Calculations on a neutral Pd vacancy (site 3 of 5) in Pd12Ag3Cu (space group P4/mmm) (32-atom cell) with GGA-PBEsol yield a DOS within ~0.4 eV of EF of 1.016 states/eV per atom.
With HSE, we obtain for a (110) film of PbZrF6 (about 9 Å thick) an ionization energy of 9.56 eV.